Task: estimate the rev-vdW-DF2 on r2SCAN+rVV10 geometries result for one NH3 molecule in a-BN with sp² hybridization (remark: not checked against measurements; the glass is a bond-switching model; for the intact gas, which may also react with the glass; in some cells a lower path may be missing, or the barrier is only a lower bound for its path, or one of the path's saddles is unconfirmed, so the barrier may be too low, or counted from a lower form of the glass).
Answer: 5-cell median of the bottleneck energy on the easiest diffusion path through the glass, relative to the most stable site 4.26 eV

Q: What does r2SCAN+rVV10 give for one N2 molecule in amorphous SiCN:H dielectric whose H atomic fraction is 21% (represented by Si46N32C26H28) (remark: not checked against measurements; the glass is a bond-switching model; for the intact gas, which may also react with the glass; may be too low, as a cell with no path isn't counted; in some cells the gas only turns or shifts at the saddle, or the gas is partly an ion, which semilocal DFT favours, or counted from a lower form of the glass, or the top is approximate, as no saddle converged)?
A: The 4-cell median of the bottleneck energy on the easiest diffusion path through the glass, relative to the most stable site is 2.08 eV and the ZPE-corrected diffusion barrier (highest point on the lowest-barrier path through the glass, relative to the most stable site, median of 4 cells) is 2.11 eV.